Formula; Symmetry; System; Theory; Work function φ [eV]
W2IrPt (110); P4/mmm; 7.7 Å thick film; r²SCAN+rVV10+SOC; 4.88
SrCa2Au3; P4/mmm; (110) surface, 7.7 Å film; r2SCAN meta-GGA; 2.70